Computed values

[HSE06 ΔSCF on r2SCAN+rVV10 geometries] bare m-HfO2(001) surface, surface Hf atom (bonded to 4 O, and to N of the adsorbate; 0.8 Å below the adsorbate-free surface's top heavy atom) beside intact adsorbed pyridine, at a coverage of 0.95/nm² (remark: its lab check passed, but had no case like this; the surface is metastable, as it has a lower form; its calibration, in a metal, may not carry over; a bond of the surface opens; less sure for a transition metal in a compound): Hf 4f7/2 core ionization energy (relative to the vacuum level of the surface with no adsorbate, calibrated using one experimental peak) = 22.18 eV